DFT results

At the HSE12s level, a 2D sheet of monoclinic ZrSnSe₄ in No. 11 (1 layer) shows a calculated band-gap energy of 1.4 eV.